Computed values

MgB2O3F2 in P21, #4 was studied in DFT (r2SCAN), where its E_form equals -2.9 eV per atom.
Ni5Pt2 intermetallic in C2/m, #12 was studied in DFT (r2SCAN), where its E_form equals -0.1 eV per atom.
the niobium nickel arsenide NbNi2As3 in P63/mmc, #194 was studied in r2SCAN+rVV10, where its E_form equals -0.5 eV per atom.
Within DFT (r2SCAN), Al3O5H in Cc, #9 is found to have an E_form of -2.8 eV per atom.
the sodium calcium antimonide NaCaSb in P4/nmm, #129 was studied in DFT (r2SCAN), where its E_form equals -0.9 eV per atom.
the zinc tungsten sulfide ZnWS4 in I222, #23 was studied in r2SCAN+rVV10, where its E_form equals -0.5 eV per atom.
Within r2SCAN+rVV10, HfInPSe6 in P21/m, #11 is found to have an E_form of -0.7 eV per atom.
YO2H2Cl in P21/m, #11 was studied in r2SCAN+rVV10, where its E_form equals -2.4 eV per atom.
Within r2SCAN+rVV10, the magnesium indium antimonide Mg4In14Sb17 in I-4m2, #119 is found to have an E_form of -0.2 eV per atom.
Within DFT (r2SCAN), TbHfTaN4 in Pnma is found to have an E_form of -1.7 eV per atom.
the zirconium germanide ZrGe3 in Cmcm, #63 was studied in DFT (r2SCAN), where its E_form equals -0.4 eV per atom.
Within r2SCAN+U, Ni2ScNbO6 in P-1 is found to have an E_form of -2.5 eV per atom.
Ba5YbIn4F24 in P4/m was studied in DFT (r2SCAN), where its E_form equals -3.6 eV per atom.
Within DFT (r2SCAN), the strontium gallium sulfide SrGaS3 in C2, #5 is found to have an E_form of -1.4 eV per atom.
the zinc iron scandium oxide Zn5FeScO8 in R3m, #160 was studied in r2SCAN+U, where its E_form equals -2.1 eV per atom.
CdAs in Pbca was studied in DFT (r2SCAN), where its E_form equals -0.2 eV per atom.
Within r2SCAN+rVV10, Ir2VO7 in P21/c is found to have an E_form of -1.4 eV per atom.
the magnesium scandium zirconium oxide MgSc2ZrO6 in R3, #146 was studied in r2SCANh, where its E_form equals -3.6 eV per atom.
the silver bismuth gallium oxide AgBi2GaO5 in Pcca, #54 was studied in r2SCAN+rVV10, where its E_form equals -1.2 eV per atom.
Within DFT (r2SCAN), the sodium vanadium oxide NaV3O5 in Cmcm, #63 is found to have an E_form of -2.5 eV per atom.
Within r2SCAN+U, the sodium iron scandium oxide Na2FeSc3O7 in P63/mmc, #194 is found to have an E_form of -3.0 eV per atom.
the calcium silver tantalum oxide Ca2AgTaO6 in P21/m, #11 was studied in DFT (r2SCAN), where its E_form equals -2.5 eV per atom.
Ta2Os3In intermetallic in P-3m1, #164 was studied in DFT (r2SCAN), where its E_form equals -0.2 eV per atom.
PdAgGa2 intermetallic in C2/m, #12 was studied in DFT (r2SCAN), where its E_form equals -0.3 eV per atom.
the rhenium manganese germanide ReMnGe2 in P21, #4 was studied in DFT (r2SCAN), where its E_form equals 0.0 eV per atom.
Within DFT (r2SCAN), the lanthanum gold silicide La3Au5Si2 in Cm, #8 is found to have an E_form of -0.8 eV per atom.
Ti2W10Re3Mn intermetallic in R-3m, #166 was studied in DFT (r2SCAN), where its E_form equals -0.1 eV per atom.
the calcium gold arsenide CaAuAs in P63/mmc, #194 was studied in DFT (r2SCAN), where its E_form equals -1.0 eV per atom.
Within r2SCANh, the yttrium thorium hydride Y3ThH6 in R-3m, #166 is found to have an E_form of -0.7 eV per atom.
SiS2 in P42/nmc, #137 was studied in vdW-DF-cx, where its E_form equals -0.6 eV per atom. As measured, SiS2 (Ibam) has a formation enthalpy of -250.6 kJ/mol (298 K).
Within DFT (r2SCAN), LiGa4PbAs3 in P-43m is found to have an E_form of -0.2 eV per atom.
Within DFT (r2SCAN), the cobalt nickel silicide Co7NiSi16 in Fm-3m, #225 is found to have an E_form of -0.4 eV per atom.